Computed values

r2SCAN+D3(BJ) gives Hf<sub>2</sub>S<sub>5</sub>TaTe (space group No. 156) (under biaxial strain of +0.8% in the (0001) plane) a perpendicular strain ε<sub>⊥</sub> along the (0001) normal of -0.411 %.
r2SCAN+rVV10 gives Al<sub>5</sub>GaN<sub>5</sub>Sb (space group No. 156) (under biaxial strain of +2.25% in the (0001) plane) a perpendicular strain ε<sub>⊥</sub> along the (0001) normal of -1.020 %.